Simulation summary

When amorphous Sb32S68 is calculated with r2SCAN+rVV10 (remark: a learned potential made the glass), the harmonic heat capacity (100 K) is 0.247 J/(g K), the harmonic heat capacity (150 K) is 0.309 J/(g K), the harmonic heat capacity (200 K) is 0.344 J/(g K), the harmonic heat capacity (250 K) is 0.364 J/(g K), the harmonic heat capacity (300 K) is 0.377 J/(g K) and the harmonic heat capacity (400 K) is 0.391 J/(g K).
We ran r2SCAN+rVV10 on amorphous Hf78Si22 oxynitride with 50% N (remark: a learned potential made the glass) and found that its harmonic heat capacity (500 K) is 0.331 J/(g K) and its harmonic heat capacity (600 K) is 0.345 J/(g K).